DFT results

[PET-OMAD-S (machine-learned potential)] Ta5WAu2 in P-4m2: bulk modulus = 207 GPa
[MEAM (force field)] Mn3Ni in I4/mmm, tetragonal: bulk modulus = 145 GPa
[PET-OMat-S (machine-learned potential)] Mg2Ni2Sc3 in Cmmm, orthorhombic: bulk modulus = 56 GPa
[MACE-MPA-0 (machine-learned potential)] C2N3Ti3Zr2 in C2/m, monoclinic: bulk modulus = 244 GPa
[PET-OMat-S (machine-learned potential)] CoPTe in P2_13, cubic: bulk modulus = 123 GPa
[DFT-PBEsol] Hf2Ir2La in I4/mmm, tetragonal: bulk modulus = 142 GPa
[PET-MAD-S 1.6 (machine-learned potential)] C3HfNbW in P3m1, trigonal: bulk modulus = 272 GPa
[EAM (force field)] Fe12PdPt3 in Im-3m, cubic: bulk modulus = 151 GPa
[DFT-PBEsol] AgCaPdSi2 in I-4m2, tetragonal: bulk modulus = 105 GPa
[SevenNet-l3i5 (machine-learned potential)] WMoNbC3 in Pm: bulk modulus = 304 GPa
[SevenNet-l3i5 (machine-learned potential)] V2Fe3NiZn6 in I4mm: bulk modulus = 147 GPa
[DFT-PBEsol] HfZr7N8 in P-6m2: bulk modulus = 267 GPa
[MACE-MPA-0 (machine-learned potential)] CsKNa10As4 in C2/m: bulk modulus = 17 GPa
[DFT (r2SCAN)] Ba2CaLaTe4 in P2/m, monoclinic: bulk modulus = 39 GPa
[SevenNet-0 (machine-learned potential)] AlGa3In6P10 in C2, monoclinic: bulk modulus = 63 GPa
[SOGGA] NaRhS2 in P-3m1, trigonal: bulk modulus = 76 GPa
[DFT (r2SCAN)] zinc-blende ZnS in F-43m: bulk modulus = 80 GPa [experiment: bulk modulus 77.1 GPa (sphalerite, 298 K, adiabatic)]
[PET-OMat-S (machine-learned potential)] Al6Au2Pd in Immm, orthorhombic: bulk modulus = 104 GPa
[DFT-PBEsol] PtRu2Sc3 in P4/mmm, tetragonal: bulk modulus = 157 GPa
[DFT-PBEsol] BaY2O2 in I4/mmm: bulk modulus = 35 GPa
[GFN1-xTB (tight binding)] ordered PbSe0.25Te0.75 in Cmmm, orthorhombic: bulk modulus = 96 GPa
[PET-OMat-S (machine-learned potential)] CoGe2Ir in P4/mmm, tetragonal: bulk modulus = 157 GPa
[PET-OMat-S (machine-learned potential)] Al5Cu2NiRu6 in P4mm, tetragonal: bulk modulus = 190 GPa
[MACE-MPA-0 (machine-learned potential)] PtTa in P4/mmm, tetragonal: bulk modulus = 267 GPa
[PET-MAD-S 1.6 (machine-learned potential)] Mo2HfTaC2N2 in C2/m: bulk modulus = 274 GPa
[MACE-MPA-0 (machine-learned potential)] Ag8Al in I4/mmm, tetragonal: bulk modulus = 82 GPa
[SevenNet-l3i5+D3(BJ) (machine-learned potential)] Bi4OSTe4 in P2/m, monoclinic: bulk modulus = 41 GPa
[SevenNet-l3i5+D3(BJ) (machine-learned potential)] Ag2N2C2SO in Pm: bulk modulus = 16 GPa
[DFT-PBEsol] N5Nb3Ti2 in I4/mmm, tetragonal: bulk modulus = 320 GPa
[DFT (r2SCAN)] ordered Cs0.5K0.5S in Imm2, orthorhombic: bulk modulus = 13 GPa
[DFT-PBEsol] ZrNiBi in F-43m: bulk modulus = 116 GPa
[EAM (force field)] Pd2Au5Ag2 in C2/m: bulk modulus = 161 GPa